DFT results

HSE06+SOC run on Ag2Ga2Te3S (space group C2), holes finished: Seebeck coefficient at 600 K and a carrier concentration of 1e+18 cm⁻³ = 539 μV K⁻¹, Seebeck coefficient at 600 K and a carrier concentration of 1e+19 cm⁻³ = 347 μV K⁻¹, Seebeck coefficient at 600 K and a carrier concentration of 1e+20 cm⁻³ = 189 μV K⁻¹, Seebeck coefficient at 600 K and a carrier concentration of 1e+21 cm⁻³ = 85 μV K⁻¹
HSE06+SOC run on sodium tetrathiostannate (space group #114), p-type conduction finished: Seebeck coefficient at 600 K and a carrier concentration of 1e+18 cm⁻³ = 701 μV K⁻¹, Seebeck coefficient at 600 K and a carrier concentration of 1e+19 cm⁻³ = 503 μV K⁻¹, Seebeck coefficient at 600 K and a carrier concentration of 1e+20 cm⁻³ = 308 μV K⁻¹, Seebeck coefficient at 600 K and a carrier concentration of 1e+21 cm⁻³ = 138 μV K⁻¹
r2SCAN+SOC run on ErO₈P₂Rb₃ (space group #164), conduction electrons finished: Seebeck coefficient at 600 K and a carrier concentration of 1e+18 cm⁻³ = -483 μV K⁻¹, Seebeck coefficient at 600 K and a carrier concentration of 1e+19 cm⁻³ = -288 μV K⁻¹, Seebeck coefficient at 600 K and a carrier concentration of 1e+20 cm⁻³ = -117 μV K⁻¹
HSE06+SOC run on BPSe₄ (space group #82), conduction electrons finished: Seebeck coefficient at 600 K and a carrier concentration of 1e+18 cm⁻³ = -582 μV K⁻¹, Seebeck coefficient at 600 K and a carrier concentration of 1e+19 cm⁻³ = -385 μV K⁻¹, Seebeck coefficient at 600 K and a carrier concentration of 1e+20 cm⁻³ = -194 μV K⁻¹, Seebeck coefficient at 600 K and a carrier concentration of 1e+21 cm⁻³ = -53 μV K⁻¹
r2SCAN+SOC run on trigonal barium disilicide, conduction electrons (remark: The undoped crystal's own electrons and holes change the coefficient by 10 μV/K or more up to 10²¹ per cm³ at 300 K, up to 10²¹ at 600 K and up to 10²¹ at 900 K, and the second set's often at heavier doping and lower temperature too. Those values hang on the overlap, and on giving electrons and holes the same relaxation time. r2SCAN can close a real gap. HSE06 gives these bands no gap) finished: Seebeck coefficient at 600 K and a carrier concentration of 1e+18 cm⁻³ = -3 μV K⁻¹, Seebeck coefficient at 600 K and a carrier concentration of 1e+19 cm⁻³ = -3 μV K⁻¹, Seebeck coefficient at 600 K and a carrier concentration of 1e+20 cm⁻³ = -4 μV K⁻¹, Seebeck coefficient at 600 K and a carrier concentration of 1e+21 cm⁻³ = -8 μV K⁻¹
HSE06+SOC run on Mg2Ga2Se5 (space group P-3m1), electrons finished: Seebeck coefficient at 600 K and a carrier concentration of 1e+18 cm⁻³ = -354 μV K⁻¹, Seebeck coefficient at 600 K and a carrier concentration of 1e+19 cm⁻³ = -171 μV K⁻¹, Seebeck coefficient at 600 K and a carrier concentration of 1e+20 cm⁻³ = -51 μV K⁻¹
HSE06+SOC run on AsGa₃SeTe₂ (space group #8), p-type conduction finished: Seebeck coefficient at 600 K and a carrier concentration of 1e+18 cm⁻³ = 543 μV K⁻¹, Seebeck coefficient at 600 K and a carrier concentration of 1e+19 cm⁻³ = 348 μV K⁻¹, Seebeck coefficient at 600 K and a carrier concentration of 1e+20 cm⁻³ = 177 μV K⁻¹, Seebeck coefficient at 600 K and a carrier concentration of 1e+21 cm⁻³ = 69 μV K⁻¹
HSE06+SOC run on AsSe₂ (space group #5), conduction electrons finished: Seebeck coefficient at 600 K and a carrier concentration of 1e+18 cm⁻³ = -653 μV K⁻¹, Seebeck coefficient at 600 K and a carrier concentration of 1e+19 cm⁻³ = -455 μV K⁻¹, Seebeck coefficient at 600 K and a carrier concentration of 1e+20 cm⁻³ = -261 μV K⁻¹, Seebeck coefficient at 600 K and a carrier concentration of 1e+21 cm⁻³ = -100 μV K⁻¹
r2SCAN+SOC run on Bi₃FO₄ (space group #13), conduction electrons finished: Seebeck coefficient at 600 K and a carrier concentration of 1e+18 cm⁻³ = -548 μV K⁻¹, Seebeck coefficient at 600 K and a carrier concentration of 1e+19 cm⁻³ = -353 μV K⁻¹, Seebeck coefficient at 600 K and a carrier concentration of 1e+20 cm⁻³ = -182 μV K⁻¹, Seebeck coefficient at 600 K and a carrier concentration of 1e+21 cm⁻³ = -89 μV K⁻¹
r2SCAN+SOC run on F₃Ga₂O₉P₃ (space group #176), p-type conduction (remark: The holes are so heavy that they may hop rather than move in bands, which the calculation assumes) finished: Seebeck coefficient at 600 K and a carrier concentration of 1e+18 cm⁻³ = 873 μV K⁻¹, Seebeck coefficient at 600 K and a carrier concentration of 1e+19 cm⁻³ = 675 μV K⁻¹, Seebeck coefficient at 600 K and a carrier concentration of 1e+20 cm⁻³ = 476 μV K⁻¹, Seebeck coefficient at 600 K and a carrier concentration of 1e+21 cm⁻³ = 279 μV K⁻¹
HSE06+SOC run on BaCaO₇Ta₂ (space group #71), p-type conduction finished: Seebeck coefficient at 600 K and a carrier concentration of 1e+18 cm⁻³ = 696 μV K⁻¹, Seebeck coefficient at 600 K and a carrier concentration of 1e+19 cm⁻³ = 498 μV K⁻¹, Seebeck coefficient at 600 K and a carrier concentration of 1e+20 cm⁻³ = 299 μV K⁻¹, Seebeck coefficient at 600 K and a carrier concentration of 1e+21 cm⁻³ = 100 μV K⁻¹
HSE06+SOC run on half-Heusler lithium zinc arsenide (space group #216), p-type conduction finished: Seebeck coefficient at 600 K and a carrier concentration of 1e+18 cm⁻³ = 544 μV K⁻¹, Seebeck coefficient at 600 K and a carrier concentration of 1e+19 cm⁻³ = 349 μV K⁻¹, Seebeck coefficient at 600 K and a carrier concentration of 1e+20 cm⁻³ = 177 μV K⁻¹, Seebeck coefficient at 600 K and a carrier concentration of 1e+21 cm⁻³ = 69 μV K⁻¹
r2SCAN+SOC run on rock-salt magnesium selenide, p-type conduction finished: Seebeck coefficient at 600 K and a carrier concentration of 1e+18 cm⁻³ = 669 μV K⁻¹, Seebeck coefficient at 600 K and a carrier concentration of 1e+19 cm⁻³ = 472 μV K⁻¹, Seebeck coefficient at 600 K and a carrier concentration of 1e+20 cm⁻³ = 280 μV K⁻¹, Seebeck coefficient at 600 K and a carrier concentration of 1e+21 cm⁻³ = 124 μV K⁻¹
HSE06+SOC run on 3R-copper scandium oxide, conduction electrons finished: Seebeck coefficient at 600 K and a carrier concentration of 1e+18 cm⁻³ = -670 μV K⁻¹, Seebeck coefficient at 600 K and a carrier concentration of 1e+19 cm⁻³ = -472 μV K⁻¹, Seebeck coefficient at 600 K and a carrier concentration of 1e+20 cm⁻³ = -279 μV K⁻¹, Seebeck coefficient at 600 K and a carrier concentration of 1e+21 cm⁻³ = -118 μV K⁻¹
r2SCAN+SOC run on α-cristobalite silica, p-type conduction finished: Seebeck coefficient at 600 K and a carrier concentration of 1e+18 cm⁻³ = 764 μV K⁻¹, Seebeck coefficient at 600 K and a carrier concentration of 1e+19 cm⁻³ = 566 μV K⁻¹, Seebeck coefficient at 600 K and a carrier concentration of 1e+20 cm⁻³ = 372 μV K⁻¹, Seebeck coefficient at 600 K and a carrier concentration of 1e+21 cm⁻³ = 206 μV K⁻¹
HSE06+SOC run on Ba₂FN (space group #166), conduction electrons finished: Seebeck coefficient at 600 K and a carrier concentration of 1e+18 cm⁻³ = -614 μV K⁻¹, Seebeck coefficient at 600 K and a carrier concentration of 1e+19 cm⁻³ = -416 μV K⁻¹, Seebeck coefficient at 600 K and a carrier concentration of 1e+20 cm⁻³ = -224 μV K⁻¹, Seebeck coefficient at 600 K and a carrier concentration of 1e+21 cm⁻³ = -76 μV K⁻¹